Computed values

Within r2SCAN, of the electrons alone, at long wavelengths, CuScTe2 (#156) is found to have a refractive index of 3.682 and a birefringence of 0.112.
Within r2SCAN, of the electrons alone, at long wavelengths, La2O2Te (#139) is found to have a refractive index of 2.485 and a birefringence of 0.187.
Within r2SCAN, of the electrons alone, at long wavelengths, NaCaVO4 (#63) is found to have a refractive index of 1.774 and a birefringence of 0.027.
Na2BeCl4 (#31) was studied in r2SCAN, of the electrons alone, at long wavelengths, where its refractive index equals 1.476 and its birefringence equals 0.012.
Within r2SCAN, of the electrons alone, at long wavelengths, Sn6TaOF15 (#9) is found to have a refractive index of 1.798 and a birefringence of 0.067.
BaCa2TiO5 (#71) was studied in r2SCAN, of the electrons alone, at long wavelengths, where its refractive index equals 2.087 and its birefringence equals 0.052.
TlPd2S3 (#166) was studied in r2SCAN, of the electrons alone, at long wavelengths, where its refractive index equals 3.550 and its birefringence equals 0.653.
Within r2SCAN, of the electrons alone, at long wavelengths, Li2O2 (Pnma) is found to have a refractive index of 1.655 and a birefringence of 0.308.
Li5ReN4 (Pmmn) was studied in r2SCAN, of the electrons alone, at long wavelengths, where its refractive index equals 2.026 and its birefringence equals 0.117.
cubic CsCaBr3 was studied in r2SCAN, of the electrons alone, at long wavelengths, where its refractive index equals 1.694 and its birefringence equals 0.000.
Within r2SCAN, of the electrons alone, at long wavelengths, PbLuCuSe2S (Pnma) is found to have a refractive index of 2.931 and a birefringence of 0.108.
Lu2W3O12 (Pbcn) was studied in r2SCAN, of the electrons alone, at long wavelengths, where its refractive index equals 1.660 and its birefringence equals 0.021.
Within r2SCAN, of the electrons alone, at long wavelengths, Na2UO4 (#65) is found to have a refractive index of 1.755 and a birefringence of 0.545.
LiCN2H (#146) was studied in r2SCAN, of the electrons alone, at long wavelengths, where its refractive index equals 1.715 and its birefringence equals 0.337.
Within HSE06, of the electrons alone, at long wavelengths, Al10SiO17 (P63mc) is found to have a refractive index of 1.609 and a birefringence of 0.057.
Within r2SCAN, of the electrons alone, at long wavelengths, ScCl3 (P63/mcm) is found to have a refractive index of 1.700 and a birefringence of 0.240.